DFT results

compound & space group & case & theory & remark & result \\
\hline
ScAl & Pm-3m & Co on Al's site, rich limits set by the pure elements or spontaneous vacancies, ignoring other compounds & PBEsol on r²SCAN geometries & not checked against measurements & solution energy (Sc-rich, Co from bulk Co) -0.55 eV; solution energy (Al-rich, Co from bulk Co) 0.38 eV \\
niobium trialuminide (NbAl$_3$) & I4/mmm, No. 139 & bound B–vacancy pair, with the vacancy on the Al site,, the lowest of the inequivalent Al sites, B next to 4 Nb and 8 Al, including the vacancy's formation, B taken from α-rhombohedral B, removed Al referred to the pure element & PBEsol on rescaled r²SCAN geometries & not checked against measurements & solution energy (without zero-point energy) 1.82 eV \\